Simulation summary

r2SCAN meta-GGA gives Ag$_3$SiS$_4$ in I-42m a states at the Fermi level per eV per atom of its element (Ag 4d) of 0.67, a states at the Fermi level per eV per atom of its element (Si 3p) of 0.052 and a states at the Fermi level per eV per atom of its element (S 3p) of 1.24.

r2SCAN meta-GGA gives Sr$_2$Zn$_2$Sn in C2/m a states at the Fermi level per eV per atom of its element (Sr 4d) of 0.42, a states at the Fermi level per eV per atom of its element (Zn 3d) of 0.004, a states at the Fermi level per eV per atom of its element (Sn 5s) of 0.013 and a states at the Fermi level per eV per atom of its element (Sn 5p) of 0.23.

r2SCAN meta-GGA gives Y$_2$Pd$_5$Cu in Pbam a states at the Fermi level per eV per atom of its element (Y 4d) of 0.24, a states at the Fermi level per eV per atom of its element (Pd 4d) of 0.036 and a states at the Fermi level per eV per atom of its element (Cu 3d) of 0.017.

r2SCAN meta-GGA gives YRuIrP$_2$ in I-4m2 a states at the Fermi level per eV per atom of its element (Y 4d) of 0.39, a states at the Fermi level per eV per atom of its element (Ru 4d) of 0.47, a states at the Fermi level per eV per atom of its element (Ir 5d) of 0.29 and a states at the Fermi level per eV per atom of its element (P 3p) of 0.14.

r2SCAN meta-GGA predicts that Zr$_8$FeRh$_3$ in C222 has a states at the Fermi level per eV per atom of its element (Zr 4d) of 1.25, a states at the Fermi level per eV per atom of its element (Fe 3d) of 0.93 and a states at the Fermi level per eV per atom of its element (Rh 4d) of 0.39.

r2SCAN meta-GGA predicts that Nb$_2$CrIr$_9$ in P4/mmm has a states at the Fermi level per eV per atom of its element (Nb 4d) of 0.28, a states at the Fermi level per eV per atom of its element (Cr 3d) of 0.96 and a states at the Fermi level per eV per atom of its element (Ir 5d) of 0.47.

r2SCAN meta-GGA predicts that ZrRhPdZn in F-43m has a states at the Fermi level per eV per atom of its element (Zr 4d) of 0.79, a states at the Fermi level per eV per atom of its element (Rh 4d) of 0.54, a states at the Fermi level per eV per atom of its element (Pd 4d) of 0.35 and a states at the Fermi level per eV per atom of its element (Zn 3d) of 0.009.

r2SCAN meta-GGA gives CrFe$_{14}$Si in Cmmm a states at the Fermi level per eV per atom of its element (Cr 3d) of 1.04, a states at the Fermi level per eV per atom of its element (Fe 3d) of 0.47 and a states at the Fermi level per eV per atom of its element (Si 3p) of 0.29.